* polar orthorhombic (Pca21) Hf0.5Zr0.5O2, (111) film at -1% biaxial strain, one quasi-random Hf16Zr16O64 cell, single domain, axis 1 the long one and 3 along the polarization as counted from fluorite: r2SCAN+rVV10 (remark: not checked against measurements) stiffness matrix element C11 423 GPa, stiffness matrix element C22 413 GPa, stiffness matrix element C33 393 GPa, stiffness matrix element C23 136 GPa, stiffness matrix element C13 128 GPa, stiffness matrix element C12 170 GPa
* HfO2/nitrided SiO2/Si(001), O atom (bonded to 1 Si at 1.62 Å and 1 Hf at 1.97 Å with an angle of 129°; 1.0 Å into the amorphous HfO2 from the SiO2/HfO2 interface nearest the channel's lower face) in a stack: r2SCAN ΔSCF on HSE06 geometries (remark: atoms' shifts narrowly missed their lab check; one small model of the interface; a final state kept from drawing electrons into an empty level; includes this model's interface dipole) shift in oxygen 1s binding energy from the average for atoms inside the amorphous SiO2 layer atop the channel -0.76 eV
* ZnS in F-43m, cleavage on the (110) plane, cut between atomic planes 1.91 Å apart, with Zn and S outermost on both sides: r²SCAN unrelaxed separation energy at an opening displacement of 1.05 Å 1.151 J m⁻², unrelaxed separation energy at an opening displacement of 1.4 Å 1.434 J m⁻², unrelaxed separation energy at an opening displacement of 1.9 Å 1.668 J m⁻², unrelaxed separation energy at an opening displacement of 2.6 Å 1.813 J m⁻², unrelaxed separation energy at an opening displacement of 3.6 Å 1.875 J m⁻², unrelaxed W_sep at large separation 1.893 J m⁻²
* surface reaction MoCl5_ads → MoCl4_ads + Cl_ads on Mo(110) with 5.3 × 10¹⁴ cm⁻² of preadsorbed NH, 1.12 nm² surface supercell: rev-vdW-DF2 (remark: the layer rearranges into a higher form than its reference, and a lower one may exist; further bonds break past the saddle) Mo-Cl bond length in the transition state (breaking bond) 3.14 Å, magnitude of the TS imaginary frequency with the slab atoms held fixed 59 cm^-1, Q_ads^TS (Bader, net) -1.95 e, ZPE difference between transition state and initial state -0.01 eV
* Pt(MeCp)(CH3) adsorbed on Si-terminated PtSi(011) (axes b < a < c): rev-vdW-DF2 shortest Pt-Si distance (adsorbate Pt, surface Si) 2.37 Å, shortest bond from adsorbate Pt to surface Pt 2.87 Å, shortest C-Si distance (adsorbate C, surface Si) 1.95 Å, maximum Pt–C bond distance in the adsorbate 2.39 Å, longest C-C bond length in the adsorbate 1.51 Å
* β-Ga2O3 (C2/m) with Ce on 4.17% of the Ga sites (1.6×10²¹ cm⁻³), periodic array of neutral dopants, site beside 6 O, at the undoped r2SCAN lattice, site symmetry m, no spin-orbit coupling: HSE06 on r2SCAN geometries (remark: not checked against measurements) host-core-aligned shift of the valence band maximum (VBM) with doping 0.001 eV, fraction of spectral weight preserved at the valence band edge 83 %, Ce-projected weight of the valence-band edge 0.7 %, energy of the minority-spin valence band edge relative to the majority-spin edge 0.001 eV, energy shift of the bottom of the conduction band on doping, with the cores of the host atoms lined up 0.169 eV, band-unfolding weight of the CBM state 90 %
* Hf0.5Zr0.5O2:Ho (6.25 cat%) in the monoclinic P21/c phase with compensating V_O on 1.56% of sites, unstressed, disorder represented by a single Hf15Zr15Ho2O63 quasirandom cell: r2SCAN+rVV10 ρ 7.954 g cm⁻³, ω_eff of the polar phonons 344 cm^-1
* dissociative electron ionisation of an isolated CoI3 molecule giving neutral CoI2, I⁺ and 2 outgoing electrons: B2GP-PLYP-D3(BJ)//ωB97X-D3(BJ) (remark: not checked against measurements; includes a large, rough spin-orbit shift) thermochemical reaction threshold ΔE(0 K) 11.31 eV